First-principles data

ordered Hf$_{0.5}$Ti$_{1.5}$Cu (P4mm) / MACE-MPA-0 (machine-learned potential) / Voigt–Reuss–Hill shear modulus: 52.44 GPa / VRH-averaged elastic modulus E: 138.1 GPa / elastic constant C$_{11}$: 187.4 GPa / elastic constant C$_{12}$: 72.19 GPa / elastic constant C$_{13}$: 112.5 GPa / elastic constant C$_{33}$: 163.5 GPa
ordered Cs$_{0.75}$Rb$_{0.25}$F$_{2}$ (Immm) / PET-MAD-S 1.6 (machine-learned potential) / Voigt–Reuss–Hill shear modulus: 10.25 GPa / VRH-averaged elastic modulus E: 25.79 GPa / alloy formation enthalpy from the I4/mmm parent compounds CsF$_{2}$ and RbF$_{2}$: 3.626 meV per atom / ν (Hill average): 0.258 / polycrystalline longitudinal sound velocity: 2.764 km s⁻¹ / shear sound speed (polycrystalline): 1.578 km s⁻¹
Mg$_{3}$La$_{3}$Cu$_{3}$As$_{2}$P$_{4}$ (Cm) / PET-MAD-S 1.6 (machine-learned potential) / Voigt–Reuss–Hill shear modulus: 41.78 GPa / VRH-averaged elastic modulus E: 104.6 GPa / highest Γ-point phonon frequency of the simulation cell: 353.0 cm-1 / alloy formation enthalpy from the P3m1 parent compounds MgLaCuP$_{2}$ and MgLaCuAs$_{2}$: 0.627 meV per atom / ν (Hill average): 0.251 / polycrystalline longitudinal sound velocity: 5.026 km s⁻¹
Sr2HfPbO6 (P21/c) / SevenNet-0+D3(BJ) (machine-learned potential) / Voigt–Reuss–Hill shear modulus: 65.09 GPa / VRH-averaged elastic modulus E: 167.8 GPa / ν (Hill average): 0.289 / polycrystalline longitudinal sound velocity: 5.355 km s⁻¹ / shear sound speed (polycrystalline): 2.918 km s⁻¹ / Debye temperature from elastic wave velocities: 399.5 K
PdNi4Cu4 (I4/mmm) / EAM (force field) / Voigt–Reuss–Hill shear modulus: 60.16 GPa / VRH-averaged elastic modulus E: 156.3 GPa / elastic constant C$_{11}$: 230.5 GPa / elastic constant C$_{12}$: 53.64 GPa / elastic constant C$_{13}$: 106.9 GPa / elastic constant C$_{33}$: 173.3 GPa
Zr4PtAg (P4/mmm) / EAM (force field) / Voigt–Reuss–Hill shear modulus: 25.02 GPa / VRH-averaged elastic modulus E: 70.13 GPa / elastic constant C$_{11}$: 128.5 GPa / elastic constant C$_{12}$: 109.3 GPa / elastic constant C$_{13}$: 117.0 GPa / elastic constant C$_{33}$: 126.8 GPa
Cr$_{4}$AlGeC$_{2}$ (P$\bar{6}$m2) / SevenNet-l3i5 (machine-learned potential) / Voigt–Reuss–Hill shear modulus: 46.89 GPa / VRH-averaged elastic modulus E: 127.2 GPa / elastic constant C$_{11}$: 212.0 GPa / elastic constant C$_{12}$: 111.7 GPa / elastic constant C$_{13}$: 108.1 GPa / elastic constant C$_{33}$: 254.4 GPa
Ca$_{2}$ZnNAs (P2$_{1}$/m) / PET-OMAD-S+D3(BJ) (machine-learned potential) / Voigt–Reuss–Hill shear modulus: 45.21 GPa / VRH-averaged elastic modulus E: 111.0 GPa / ν (Hill average): 0.228 / polycrystalline longitudinal sound velocity: 5.483 km s⁻¹ / shear sound speed (polycrystalline): 3.255 km s⁻¹ / Debye temperature from elastic wave velocities: 407.6 K